{"formula": "amorphous InGaZnO4 (cooled at 3 K/ps)", "case": "Zn atom (neighbours O at 1.87, 1.87 and 2.08 Å; nearest metal Zn at 2.92 Å; 2.12 Å from the defect) at an O vacancy (charge +1; the missing O was bonded to 1 Ga and 2 Zn; nearest metals Ga at 1.8 Å, Zn at 2.1 Å, Zn at 2.1 Å, Zn at 3.2 Å and Zn at 3.5 Å)", "xc": "LAK on r2SCAN geometries", "remark": "not checked against measurements; a learned potential made the glass; the isotropic part lacks core polarization; this form is never the stable one in HSE06", "isotropic ⁶⁷Zn hyperfine coupling [MHz]": -13.7, "principal ⁶⁷Zn hyperfine value (smallest in size) [MHz]": -8.8, "principal ⁶⁷Zn hyperfine value (middle in size) [MHz]": -12.7, "principal ⁶⁷Zn hyperfine value (largest in size) [MHz]": -19.7}
{"formula": "non-crystalline Ga2O3", "case": "O atom (bonded to 3 Ga; 3.16 Å from the defect) at interstitial H (charge +1; as a hydroxyl; nearest metals Ga at 2.4 Å, Ga at 2.5 Å, Ga at 2.8 Å, Ga at 3.3 Å and Ga at 3.3 Å)", "xc": "LAK on r2SCAN geometries", "remark": "such values missed their lab check; a learned potential made the glass; includes a lasting rearrangement of the glass", "quadrupole coupling C_Q of ¹⁷O [MHz]": 4.52}
{"formula": "polar orthorhombic (Pca21) Hf0.5Zr0.5O2 with In on 3.12% of the cation sites and Ta on 3.12% of the cation sites", "case": "stress-free, one quasi-random Hf15Zr15InTaO64 cell", "xc": "r2SCAN+rVV10", "mean Bader charge of In [e]": 2.04, "mean Bader charge of Hf [e]": 2.73, "mean Bader charge of Zr [e]": 2.69, "mean Bader charge of Ta [e]": 3.04, "mean Bader charge of O [e]": -1.35}
{"formula": "a free-standing (101) film of 8 cation layers cut from polar orthorhombic (Pca21) ZrO2", "case": "polar axis c, with 1 × (O replaced by 2 F) on each face per 37 Å² cell, faces named by its polarization as cut", "xc": "PBEsol on r2SCAN+rVV10 geometries", "remark": "not checked against measurements; the film left that phase as it relaxed, and what it became depends on the search", "excess energy per surface area (mean of both faces, relative to the crystal and free HF and H2O at 0 K) [J/m²]": 0.304, "energy relative to the bulk monoclinic (P21/c) phase and free HF and H2O at 0 K [meV per cation]": 140.2, "energy change from the bare film (per O replaced by 2 F, taking up HF and giving off H2O, negative if favorable) [eV]": -3.425, "vacuum level at the polarization's positive face minus that at its negative face [eV]": 0.00}
{"formula": "gaseous GaMe(OtBu)", "case": "name: (tert-butoxo)(methyl)gallium", "xc": "binary-encounter-Bethe (BEB) theory on Hartree-Fock orbitals with an ωB97M-V threshold", "remark": "not checked against measurements", "total electron-impact ionization cross section at 50 eV [Å²]": 16.6, "total electron-impact ionization cross section at 70 eV [Å²]": 17.9, "total electron-impact ionization cross section at 100 eV [Å²]": 17.6, "total electron-impact ionization cross section at 200 eV [Å²]": 14.2, "total electron-impact ionization cross section at 500 eV [Å²]": 8.60, "total electron-impact ionization cross section at 1000 eV [Å²]": 5.31}
{"formula": "alpha-quartz SiO2", "sg": "No. 154", "case": "N–H defect pair (N_O–H_i), charge -1, spin 1/2, about C1 symmetry, nucleus: Si with 4 O at 1.66 to 1.70 Å, 2.29 Å from the atom with the most spin", "xc": "hybrid DFT (HSE06)", "remark": "this charge is never the stable one", "net spin on the atom (in its Voronoi cell) [electrons]": 0.271, "net s spin on the atom (in its PAW sphere) [electrons]": 0.063, "net p spin on the atom (in its PAW sphere) [electrons]": 0.079, "net d spin on the atom (in its PAW sphere) [electrons]": 0.029}
{"formula": "C", "sg": "No. 227", "case": "Li in an interstitial position (Li_i), 1×10²⁰ cm⁻³ of defects in the -1 charge state, neglecting phonon-carrier scattering", "xc": "r2SCAN + T-matrix and Boltzmann transport", "remark": "this method missed its lab check on dopants that give free carriers", "reduction of the lattice thermal conductivity at 300 K [%]": 64, "added thermal resistivity at 300 K [m K/kW]": 0.75}
{"formula": "clean W(110) surface", "case": "C atom (in C2H5; bonded to 2 H and C, and to 3 W of the surface) of reacted GaEt3 (split into C4H10Ga (on W) and C2H5 (on W)), 0.88 nm⁻² coverage", "xc": "PBEsol ΔSCF on r2SCAN+rVV10 geometries", "remark": "not checked against measurements; other products may be lower", "core-level C 1s binding-energy shift (relative to C bonded to 2 H, C and Ga in gaseous GaEt3, after adding the adsorbate-free surface's work function) [eV]": 0.42}